[PET-OMAD-S+D3(BJ) (machine-learned potential)] tin monoxide (SnO) (space group Pmn21, #31), freestanding sheet, 4L: cleaving energy = 0.63 J/m^2
[rev-vdW-DF2] 2H-tungsten ditelluride, freestanding sheet, 3L: average nearest-neighbor distance = 2.733 angstrom, thickness between the outermost atoms = 17.85 angstrom, average spacing between neighboring layers = 7.108 angstrom
[PBEsol] ordered In0.5Sc0.5N (11-20) surface (space group P3m1, #156), 7.1 Å thick layer: average nearest-neighbor distance = 2.055 angstrom, film thickness (nucleus to nucleus) = 5.446 angstrom, separation of the closest pair of atoms = 2.008 angstrom
[LDA] antifluorite lithium telluride (111) surface, 11.2 Å thick layer: calculated minimum direct energy gap = 3.056 eV
[PBE] C54 titanium disilicide (010) surface (space group Fddd, #70), 8.2 Å thick layer (remark: doubtful: it includes the strain energy of another functional's geometry): surface energy γ = 1.89 J/m^2
[PBE] ScZrTiTaO8 (space group I-4, #82) (remark: doubtful): average electron effective mass = 1.40 m_e
[SevenNet-0 (machine-learned potential)] ordered Zr0.5Ti0.5C (space group R-3m, #166), neutral vacancy on the zirconium sublattice (VZr), 28-atom supercell, elemental reference states: formation energy = 6.97 eV
[SCAN] cubic perovskite rubidium magnesium fluoride (space group Pm-3m, #221), neutral vacancy on the rubidium sublattice (VRb), 35-atom simulation cell: net spin magnetic moment per cell = 1 μ_B, largest local spin magnetic moment μ_spin = 0.048 μ_B
[PBEsol] Li11Mg (space group P-6m2, #187), neutral vacancy on the lithium sublattice (VLi) (site 2 of 6), 48-atom supercell, Li-rich conditions: formation energy = 0.51 eV
[PET-MAD-S 1.6 (machine-learned potential)] InGaB2Sb4 (space group Cm): cell volume per atom = 24.4 Å3/atom
[LDA] zirconia (ZrO2) (space group P42/nmc, #137), (100) slab, 7.2 Å thick layer: EA = 2.82 eV; vs experiment: ZrO2 (phase not stated): electron affinity 2.4 eV
[optB88-vdW] ordered Mg0.5Zn0.5F2 (100) surface (space group Cmmm, #65), 9.7 Å thick layer: EA = 4.76 eV